Calculated properties

- ordered Ga₀.₅Al₀.₅Sb (P4̄m2), rhenium incorporated on the gallium sublattice (Re_Ga), ordered phase of the alloy: r2SCAN+rVV10 distance from the Re atom to its nearest neighbour, Sb (charge +1) 2.60 Å, displacement of the Re atom from the lattice site (charge +1) 0.05 Å, distance from the Re atom to its nearest neighbour, Sb (charge 0) 2.59 Å, displacement of the Re atom from the lattice site (charge 0) 0.04 Å
- Mo(N(CH₃)₂)4(NH₃)(ads) → Mo(N(CH₃)₂)4(NH₂)(ads) + H(ads) on the Mo/N-terminated β-Mo₂N(001) surface: rev-vdW-DF2 (remark: this method missed its lab check; the barrier may be far too high, as the path may not begin at the reactant's lowest pose; only an estimate, as no saddle converged) activation barrier from the adsorbed reactant 0.40 eV
- CuAl2 (I4/mcm), randomly placed Ni atoms on Cu sites, 24.8 per 100 lattice sites, or 74% of the Cu sites, atoms at rest, averaged over directions: r2SCAN + Kubo-Greenwood on PBEsol geometries (remark: the extrapolation to zero broadening is over 20% unsure; may be somewhat high, as the method gives the perfect crystal a resistivity too) residual resistivity 4.8 μΩ cm, residual resistivity per defect concentration 0.19 μΩ cm per % of sites
- metathesis reaction TaBr₅ + SiH(CH₃)₃ → TaHBr₄ + SiBr(CH₃)₃ in the gas phase: PW6B95-D3(BJ)//ωB97X-D3(BJ) (remark: not checked against measurements) reaction enthalpy at 298 K 9.1 kJ/mol